[detailed balance with unit sticking on r2SCAN+rVV10//rev-vdW-DF2] Rh(EtCp)(chd) adsorbed on Rh(111), chd: 1,3-cyclohexadiene (remark: the same calculation in rev-vdW-DF2 missed its lab check on binding energies; the slab's lower magnetic state isn't used): log10 of the desorption rate constant in s⁻¹ (200 °C) = -2.6, log10 of the desorption rate constant in s⁻¹ (300 °C) = 0.9, log10 of the desorption rate constant in s⁻¹ (400 °C) = 3.3
[detailed balance with unit sticking on rev-vdW-DF2] SiF3CH3 adsorbed on Mo/Si-terminated tetragonal MoSi2(110) (remark: this method missed its lab check on binding energies): log10 of the desorption rate constant in s⁻¹ (200 °C) = 12.0, log10 of the desorption rate constant in s⁻¹ (300 °C) = 12.6, log10 of the desorption rate constant in s⁻¹ (400 °C) = 12.9
[detailed balance with unit sticking on rev-vdW-DF2] NO adsorbate on Mo(321) (remark: this method missed its lab check on binding energies; some starts fell apart, so it may be short-lived): log10 of the desorption rate constant in s⁻¹ (200 °C) = -21.2, log10 of the desorption rate constant in s⁻¹ (300 °C) = -14.6, log10 of the desorption rate constant in s⁻¹ (400 °C) = -9.9
[detailed balance with unit sticking on r2SCAN+rVV10//rev-vdW-DF2] C₂H₂ adsorbate on the aluminum-terminated (001) face of θ-CuAl₂ (remark: the same calculation in rev-vdW-DF2 missed its lab check on binding energies): log10 of the desorption rate constant in s⁻¹ (200 °C) = -9.0, log10 of the desorption rate constant in s⁻¹ (300 °C) = -4.6, log10 of the desorption rate constant in s⁻¹ (400 °C) = -1.4